First-principles data

TlBa2NbO6 (R-3), carriers: electrons
functional: HSE06
electron mass in HSE06, in the lightest direction: 0.36 mₑ
electron mass in HSE06, in the heaviest direction: 0.36 mₑ
assured density-of-states mass of the electrons in HSE06: 0.74 mₑ
complexity factor of the electrons in HSE06: 2.9
assured complexity factor of the electrons in HSE06: 2.9
least vertical distance from the electrons' band to the next, near its edge, in HSE06: 1.4 eV

Sb4SeS5 (Pmn21), carriers: electrons
functional: HSE06
electron mass in HSE06, in the lightest direction: 0.18 mₑ
electron mass in HSE06, in the heaviest direction: 8.27 mₑ
assured density-of-states mass of the electrons in HSE06: 1.46 mₑ
complexity factor of the electrons in HSE06: 5.7
assured complexity factor of the electrons in HSE06: 5.7
least vertical distance from the electrons' band to the next, near its edge, in HSE06: 0.00 eV